{"formula": "Cs3Cl2Br", "sg": "P-3m1", "xc": "PBEsol+SOC", "calculated widest DOS gap near the Fermi level EF [eV]": 4.262, "calculated HOMO-LUMO gap [eV]": 4.262}